Q: What does DFT (LDA) give for the (010) MgSiPAs surface (No. 9) (slab thickness = 12.4 Å)?
A: The conduction band minimum below the vacuum level is 4.46 eV.

Q: What does hybrid DFT (HSE06) give for the (001) Pb2CdS3 surface (No. 71) (slab thickness = 12.1 Å)?
A: The conduction band minimum below the vacuum level is 3.02 eV.

Q: What does DFT (PBEsol) give for the (100) Tl2HSBr surface (No. 11) (slab thickness = 18.0 Å)?
A: The conduction band minimum below the vacuum level is 3.14 eV.

Task: estimate the DFT (PBEsol) result for the (110) full-Heusler Sr2AuBi surface (slab thickness = 11.1 Å).
Answer: conduction band minimum below the vacuum level 2.95 eV

Q: What does r2SCAN+rVV10 give for the (001) surface of Sn3Se4 (C2/m) (6.2 Å film)?
A: The conduction band minimum below the vacuum level is 4.06 eV.

Q: What does SG4 give for the (11-20) surface of InGa4P2Sb3 (R3m) (8.4 Å film)?
A: The conduction band minimum below the vacuum level is 3.87 eV.

Task: estimate the GAM result for the (010) surface of CaMgF4 (C2/c) (10.8 Å film).
Answer: conduction band minimum below the vacuum level 2.45 eV

Task: estimate the DFT (PBEsol) result for the (11-20) KInSbH surface (No. 160) (slab thickness = 6.8 Å).
Answer: conduction band minimum below the vacuum level 3.35 eV

Task: estimate the DFT (LDA) result for the (110) surface of Ca4O3F2 (C2/m) (12.6 Å film).
Answer: conduction band minimum below the vacuum level 1.88 eV

Task: estimate the hybrid DFT (HSE06) result for the (11-20) CdIn4P4Se surface (No. 160) (slab thickness = 4.2 Å).
Answer: conduction band minimum below the vacuum level 3.35 eV

Task: estimate the DFT (r2SCAN) result for the (110) Mg2ZnN2 surface (No. 139) (slab thickness = 13.3 Å).
Answer: conduction band minimum below the vacuum level 3.27 eV

When CdF2 (fluorite, Fm-3m) is measured, the electron affinity is 4 eV (single crystal, photoemission yield).
Task: estimate the DFT (PBEsol) result for the (110) surface of CdF2 (P42/mnm) (14.5 Å film).
Answer: conduction band minimum below the vacuum level 5.68 eV

Task: estimate the DFT (r2SCAN) result for the (100) MgCu2GeSe4 surface (No. 121) (slab thickness = 8.6 Å).
Answer: conduction band minimum below the vacuum level 4.59 eV

Task: estimate the DFT (PBEsol) result for the (110) surface of In2V2O7 (C2/m) (10.3 Å film).
Answer: conduction band minimum below the vacuum level 5.01 eV

Task: estimate the HISS result for a sheet of Cu2TeBr6 (R-3) (2 layers).
Answer: conduction band minimum below the vacuum level 4.19 eV

Task: estimate the SOGGA result for the (11-20) MgAgCl3 surface (No. 148) (slab thickness = 9.7 Å).
Answer: conduction band minimum below the vacuum level 4.09 eV